Q: What does PW6B95-D3(BJ)//ωB97X-D3(BJ) give for the product complex of the gas-phase protolysis Ru(EtCp)2 + CH3OH → Ru(CH3O)(EtCp) + EtCpH (singlet; EtCpH: 1-ethylcyclopentadiene) (remark: not checked against measurements)?
A: The H − H(separated reactants) at 298 K is 128.4 kJ/mol.

Q: What does r2SCAN on HSE06 geometries give for interstitial Co in monoclinic HfO2 (P21/c) (charge 0, spin 1/2, about C1 symmetry, nucleus: O with 4 Hf at 2.10 to 2.29 Å, 2.89 Å from the atom with the most spin)?
A: The ¹⁷O CQ is 0.74 MHz and the Voronoi atomic spin population ρ is -0.040 electrons.

Task: estimate the harmonic transition-state theory on rev-vdW-DF2 result for the reaction BBB* → B2* + B* on Co/Si-terminated CoSi(100) (remark: this method missed its lab check on barriers; the surface itself rearranges; the saddle has no imaginary mode on a rigid slab).
Answer: log10 kb (s⁻¹ per site, unit coverages) at 300 °C 7.8

Q: What does HISS give for interstitial oxygen in low-density amorphous InGaZnO4 (4.75 g/cm³) (at a site where it rests at charge 0 as a peroxide ion, with O bonded to Ga at 1.91 Å, In at 2.21 Å, and O bonded to Zn at 2.06 Å, In at 2.22 Å, Fermi level at the conduction band minimum, against ½O2) (remark: a learned potential made the glass; not checked against measurements, and a related check on crystals missed; a single hole may be bound too weakly; one site in one model; a lower form of another sort isn't counted)?
A: The defect formation energy, q = -1 is -0.38 eV.

Task: estimate the RPBE//r2SCAN+rVV10 result for the reaction N-H* + SiH2Cl2 → N-SiH2Cl* + HCl (first ligand exchange) on Si(100)-(2×1), NH2 + H on every dimer, non-alternating (all NH2 on the same side of the dimer row) (lateral cell area of 1.18 nm²) (remark: r2SCAN+rVV10 missed its lab check on barriers; a barrierless path may exist; a lower path may exist; the saddle covers only part of the step).
Answer: activation energy from an intermediate 0.08 eV, ETS − E(separated reactants) 0.76 eV and overall activation energy, largest rise from any state to a later one, with desorption included 0.76 eV

Q: What does ωB97M-V//PBE0-D3(BJ) give for gaseous Cu(dmap)2 (dmap: 1-dimethylamino-2-propoxide)?
A: The spin multiplicity (2S + 1) of the lowest-energy spin state is 2.

Q: What does r2SCAN on HSE06 geometries give for the complex formed by oxygen on the nitrogen site and a silicon vacancy in sinoite (Si2N2O) (charge 0, spin 1/2, about C1 symmetry, nucleus: O with 2 Si at 1.62 to 1.64 Å, 3.56 Å from the atom with the most spin) (remark: in a test radical the isotropic part was over 25% off the all-electron value)?
A: The ¹⁷O A_iso is -19.8 MHz and the axial component of the ¹⁷O hyperfine tensor, (A∥ − A_iso)/2 is -3.04 MHz.

Q: What does r2SCAN+rVV10 give for one Ne atom on free-standing monolayer 1T-HfS2 with one S vacancy in the upper face (in its physisorption well on the way out below)?
A: The height above the sheet's mid-plane is -4.18 Å, the lateral dist. to defect center is 0.04 Å, the Bader charge on Ne is -0.01 e, the minimum Ne(guest)–S(sheet) distance is 3.50 Å, the maximum atomic displacement in the sheet is 0.01 Å and the total m_spin is 0.00 μB.

Q: What does r²SCAN give for Al-terminated Os2Al3-type Os2Al3(001) with a flat, clean surface (as-cut d12 = 1.26 Å, second layer (Os), 1x1 surface unit cell)?
A: The top-layer relaxation (negative inward) is -7.3 %.

Task: estimate the HSE06//r2SCAN+rVV10 result for OH-terminated amorphous Al2O3 (restructured, HF uptake of 7.2 molecules nm⁻²) (A = 1.11 nm² per surface cell) (remark: a rebuilt layer, which a real surface needn't reach; one patch of a glass that a learned potential made).
Answer: change in the vacuum level from the unmodified surface, with potentials aligned deep in the slab 1.67 eV

Task: estimate the transition-state theory on optB88-vdW//r2SCAN+rVV10 result for the reaction Hf(OiPr)4 → Hf(OiPr)3* + OiPr* (Hf(OiPr)4 = tetraisopropoxohafnium) on wurtzite CoO(0001) with 5.7 bridging OH per nm² (a model of native cobalt oxide) (1.40 nm² supercell, gas pressure 10 Pa) (remark: r2SCAN+rVV10 missed its lab check on sticking probabilities; includes a rearrangement of the surface; the saddle may be that of another motion; this method nearly closes the oxide's gap; with estimated vibrations).
Answer: log10(k/s⁻¹) from the adsorbed state at 250 °C 5.1

Q: What does optB88-vdW//rev-vdW-DF2 give for NiSi2(331) surface (Fm-3m, no. 225) (outer planes as cut: Si/Si/Ni/Si at depths of 0.0/0.6/0.9/1.2 Å) (remark: not checked against measurements; in this method the crystal is unstable against its neighbouring phases)?
A: The surface energy γ (at mid-range chemical potentials) is 1.30 J m⁻².

Task: estimate the optB88-vdW//rev-vdW-DF2 result for the reaction Mo(acac)3(g) + 3/2 H2(g) → Mo(s) + 3 CH3CCC(CH3)O(g) + 3 H2O(g) (acac: acetylacetonate) (remark: this method missed its lab check, putting depositions too far uphill).
Answer: ΔE_elec of reaction 7.17 eV, Gibbs free energy of reaction at 200 °C and 1 bar partial pressure of each gas 3.55 eV, Gibbs free energy of reaction at 300 °C and 1 bar partial pressure of each gas 2.80 eV and Gibbs free energy of reaction at 400 °C and 1 bar partial pressure of each gas 2.06 eV

Q: What does r2SCAN ΔSCF give for an O atom (neighbours Zn at 1.93 Å (which has 4 O), Zn at 1.97 Å (4 O), Zn at 1.98 Å (3 O), Zn at 2.01 Å (3 O); 1.94 Å from the defect) at an O vacancy holding one H (charge -1; as H on metal; the missing O was bonded to 1 Ga and 3 Zn; nearest metals Zn at 1.4 Å, Zn at 1.4 Å, Zn at 1.6 Å, Zn at 3.4 Å and Zn at 3.4 Å) in a-InGaZnO (In:Ga:Zn = 1:3:6) (remark: not checked against measurements; a learned potential made the glass; metals trap two of the electrons, and in HSE06 such forms are almost never as stable as charge +1; without the cell's charged background, about 0.2 eV higher per unit of positive charge)?
A: The O 1s binding energy relative to the average for oxygen in the defect-free film is -1.07 eV.

Task: estimate the r²SCAN result for 4H-SiC:N (P63mc, [N] = 1.0×10²¹ cm⁻³, 2.08% of C sites) (ordered neutral k-site dopants, 4 Si neighbors, undoped-host lattice (r2SCAN), site sym. 3m, w/o SOC) (remark: the same calculation in HSE06 missed its lab check; another form is close in energy, and other methods may prefer it).
Answer: c-axis electron conductivity mass of the pristine host under equivalent rigid-band n-type doping 0.613 m_e and m_opt,⊥c (undoped host, RBA, matched electron concentration) 0.374 m_e

Q: What does DD-r2SCAN give for a vacancy of In in bixbyite In2O3 (Ia-3) (on the In site with 6 O neighbours at a mean 2.18 Å, net spin 1 μB at charge -2 and 0 μB at charge -3, in a metastable form at charge -2) (remark: one charge is never the lowest (negative U); such values missed their lab check)?
A: The reorganisation energy λ for q = -2, starting at the q = -3 equilibrium geometry is 1.11 eV, the S (q = -2, from the q = -3 geometry) is 34, the effective phonon energy ħΩ in charge state -2, along the -2/-3 configuration coordinate is 28 meV, the reorganisation energy λ for q = -3, starting at the q = -2 equilibrium geometry is 1.24 eV, the S (q = -3, from the q = -2 geometry) is 34 and the effective phonon energy ħΩ in charge state -3, along the -2/-3 configuration coordinate is 33 meV.

Q: What does PBE0-D3(BJ) give for gaseous BiMe2(OH)?
A: The Bi-C bond length (central atom to ligand) is 2.237 Å, the Bi-O bond length (central atom to ligand) is 2.086 Å, the IAO atomic charge at the Bi centre is 0.98 e and the net atomic charge of the central bismuth atom by Bader partitioning is 1.22 e.

Task: estimate the transition-state theory on optB88-vdW//r2SCAN+rVV10 result for tetrakis(dimethylamido)molybdenum adsorbed on a full inhibitor layer of aniline (bound by aniline → C6H6N* + ½ H2; 2.0 per nm²), less one molecule per cell, on clean W(110) (slab cell with a surface area of 1.48 nm²) (remark: not checked against measurements; with estimated vibrations).
Answer: Arrhenius activation energy for molecular desorption (250 °C) 2.41 eV, 150 °C rate constant for desorption as the intact molecule, as log10(k/s⁻¹) -5.6, 250 °C rate constant for desorption as the intact molecule, as log10(k/s⁻¹) -0.1 and 350 °C rate constant for desorption as the intact molecule, as log10(k/s⁻¹) 3.6

Task: estimate the r2SCAN ΔSCF on r2SCAN+rVV10 geometries result for a C atom (in CO; bonded to O, and to 3 Pt of the surface) of the adsorbed product of the step Mo(CO)6 → Mo(CO)5* + CO* on clean Pt(111) (θ = 0.94 nm⁻²) (remark: its lab check passed, but had no case like this; the program warned about the relaxation's electronic state; the product may have lower forms).
Answer: binding energy Eb of the carbon 1s level with respect to the Fermi energy after calibration to one experimental line 285.72 eV

Task: estimate the ωB97M-V without VV10//ωB97X-D3(BJ) result for gaseous Sb(vinyl)Cl2 (name: dichloro(vinyl)antimony) (remark: not checked against measurements).
Answer: mean static electronic polarisability 14.2 Å3

Task: estimate the ωB97X-D3(BJ) result for gaseous VO(NH2)2 (name: diamidooxovanadium).
Answer: Hirshfeld charge of the vanadium atom 0.55 e, Hirshfeld charge of the oxygen atom -0.35 e, q_Hirshfeld per amido ligand -0.10 e, net Hirshfeld spin population at the V site 1.06, net Hirshfeld spin population at the O site -0.05 and Hirshfeld spin population per amido ligand -0.01

Task: estimate the GGA-PBEsol result for wurtzite AlN with 25% Nd on the cation sublattice (stress-free, single Al36Nd12N48 special quasirandom structure, collective polarization reversal through the hexagonal-BN-like intermediate) (remark: the same calculation in r2SCAN+rVV10 missed its lab check; real films switch at far lower fields).
Answer: ideal coercive field from the steepest point of the switching energy profile, forward 38.0 MV/cm and Ec (intrinsic, max. path slope, backward) 34.6 MV/cm

Q: What does ωB97M-V//ωB97X-D3(BJ) give for the gas-phase dissociation YOF⁺ → YO⁺ + F (remark: not checked against measurements)?
A: The reaction energy for dissociation at 0 K is 3.55 eV.

Task: estimate the RPBE result for a cobalt dopant on a silicon site in ZrSi2 (Cmcm, no. 63) (Si (4c), 1NN: Si, 2.39 Å) (remark: not checked against measurements; it's magnetic in only some functionals).
Answer: relative formation energy of Co (most stable site = 0) under extreme Zr-rich conditions, at which a native defect forms at no energy cost 0.00 eV, relative formation energy of Co (most stable site = 0) under extreme Si-rich conditions, at which a native defect forms at no energy cost 1.78 eV and formation energy relative to the most stable Co site, at the midpoint of the chemical potential range 0.00 eV

Q: What does transition-state theory on r2SCAN+rVV10 give for the reaction RuO4 → RuO4* (in which the surface's Si-N bond parts) at a full inhibitor layer of butylamine (bound by BuNH2 → C4H11N*; 1.7 per nm²) on amorphous Si3N4, surface groups: 4.3 NH2/nm² + 4.3 NH/nm² (1.16 nm² supercell, gas pressure 10 Pa) (remark: not checked against measurements; from a constrained structure, not a true saddle; its edge-sharing tetrahedra may be unusually reactive; one patch of a glass that a learned potential made; the adsorbed precursor is ionized, so this holds only at about one per cell; the slab has a lower form; with estimated vibrations)?
A: The base-10 logarithm of the Arrhenius A factor for reaction from the adsorbed precursor state in s⁻¹ at 250 °C is 12.3 and the log10(k/s⁻¹) from the adsorbed state at 250 °C is -29.5.

Q: What does optB88-vdW//rev-vdW-DF2 give for cyclo[CH2CHCHCHCHCH] adsorbed on Si-terminated C49-TiSi2(021) (axes a < c < b) (remark: the same calculation in rev-vdW-DF2 missed its lab check; the surface itself rearranges)?
A: The formation energy relative to CH4(g) and H2(g) is 5.53 eV.

Q: What does scalar-relativistic CCSD(T) give for an isolated pair of neutral P and Pd atoms (lowest electronic state found, head-on collision, by centre-of-mass energy) (remark: not checked against measurements)?
A: The minimum internuclear distance at a collision energy of 1000 eV is 0.541 Å and the minimum internuclear distance at a collision energy of 3000 eV is 0.3698 Å.

Task: estimate the DLPNO-CCSD(T)/CBS//B3LYP-D4 plus ωB97M-V/SMD solvation result for the aqueous cleavage of the Si-H bond of Si(BH3⁻)(SiH3)(OH)-H (a cluster model of silicon with boron) by HF (3 further explicit waters, etchant at 1 mol/L, an alternative to the lowest path found, dissociative path) (remark: this method missed its lab check; rough, as a constrained structure stands in for a saddle).
Answer: effective activation Gibbs energy at 25 °C (maximum rise above the lowest preceding minimum, reactants included) 125.7 kJ/mol

Q: What does r²SCAN give for RhLuGe (Pnma, no. 62) (r²SCAN meta-GGA geometry, axes labelled c, a, b from longest to shortest)?
A: The ballistic conductance per unit area across the (111) plane is 0.341 ×10¹⁵ S/m².

Task: estimate the harmonic transition-state theory on rev-vdW-DF2 result for the reaction HI* → H* + I* on Al-terminated θ-CuAl2(001) precovered with 13.7 O per nm² (lateral cell area: 1.46 nm²) (remark: this method missed its lab check on clean surfaces' barriers; the surface itself rearranges; the layer rearranges into a lower form than its reference; the layer has a lower arrangement that the search missed; the barrier may be far too high, as the path may not begin at the reactant's lowest pose; the saddle has no imaginary mode on a rigid slab; counts from the reactant's rearranged layer; the top may be too high, as its layer is in a higher form than the reactant's; may include a further rebuilding of the surface; the saddle is mainly another motion than the bond's breaking).
Answer: log10 kb (s⁻¹ per site, unit coverages) at 300 °C -17.2

Q: What does transition-state theory on ωB97M-V//r2SCAN+rVV10 give for tetraisopropoxohafnium adsorbed on a full inhibitor layer of acetic acid (bound by AcOH + OH* → C2H3O2* + H2O; 3.4 per nm²) on amorphous SiO2 with 4.1 OH per nm² (1.45 nm² cell, gas at 10 Pa) (remark: not checked against measurements; one patch of a glass that a learned potential made; the slab has a lower form; with estimated vibrations)?
A: The log10 of the fractional coverage of physisorbed or chemisorbed intact molecules in equilibrium with the gas at 250 °C, not counting reactions is -1.9.

Task: estimate the RPBE on r2SCAN+rVV10 geometries result for one Ni atom on free-standing monolayer h-BN with a single B vacancy, at 4% biaxial tension (remark: not checked against measurements; assumes that the spin changes freely; leaving the opening costs more).
Answer: through-sheet diffusion barrier from where the atom lands 0.50 eV